First-principles data

## hafnium titanium nitride HfTi<sub>6</sub>N<sub>7</sub> (No. 12), uniaxial [001] strain of -0.8%
r²SCAN results
lattice constant a: 13.26 Å
lattice constant b: 3.035 Å
lattice constant c: 7.369 Å
density: 6.808 g/cm³
mean distance to the nearest neighbour: 2.107 Å
shortest distance from N to its first shell of neighbours: 2.070 Å

## HfPtSe4 (C2/m), -1.5% biaxial strain in the (100) plane
r2SCAN+D3(BJ) results
energy relative to the unstrained cell: 4.482 meV/atom
mean in-plane stress, positive in tension: -1.982 GPa

## CuIn2Al3O8 (Cm)
LDA results
largest spin moment on one atom: 0.001 μB

## TiSiC<sub>2</sub> (No. 186)
r²SCAN results
electron effective mass: 0.40 electron masses

## TaZrC2 (P4/mmm)
GGA-PBE results
elastic Debye temperature: 636.7 K

## tungsten molybdenum telluride WMo<sub>3</sub>Te<sub>8</sub> (No. 25), uniaxial [100] strain of -1%
rev-vdW-DF2 results
energy relative to the unstrained cell: 1.010 meV/atom
uniaxial stress, positive in tension: -1.248 GPa

## SiGe<sub>5</sub>N<sub>8</sub> (No. 82), +1.5% (001) biaxial strain, out-of-plane dimension fixed
PBE0 results
calculated band gap: 4.0 eV

## zinc-blende beryllium sulphide
PBEsol+D3(BJ)-ATM results
remark: without LO-TO splitting
highest zone-center phonon: 596 cm⁻¹